Calculated properties

At the DFT-r2SCAN level, SrNiAsH2 in P-6m2 shows a formation enthalpy of -0.58 eV atom⁻¹. At the DFT-PBEsol level, TiNbCCl2 in P3m1 shows a net spin moment of 0.00 μB/atom. At the DFT-r2SCAN level, CaCu5-type YCu5 shows a net spin moment of 0.00 μB/atom. According to DFT-HSE06, Mg2HfTiO6 in R3 has a computed E_gap of 5.39 eV. At the DFT-r2SCAN level, CePtN in R-3m shows a net spin moment of 0.00 μB/atom. At the a learned potential, quasi-harmonic to first order, on a structure that the potential relaxed and DFT didn't level, Mo2P3 in P63/mmc shows a thermal expansion coefficient along the c axis at 300 K from a machine-learned potential of 3.4 ×10⁻⁶ K⁻¹. According to DFT-HSE06, Hg(CNO)2 in R-3m has a computed smallest valence-to-conduction band separation at the same k-point of 5.37 eV. At the r2SCAN, from the optical spectrum level, Sr2Mg7P in P-3 (wavelength: 850, thickness: 10) shows a plasma frequency of the conduction electrons of 3.91 eV.